Simulation summary

Compound; Symmetry; Case; Functional; Total energy with respect to the P213 structure [meV per atom]
CoSi; P63/mmc; started as NiAs type; GFN1-xTB (tight binding); -4.24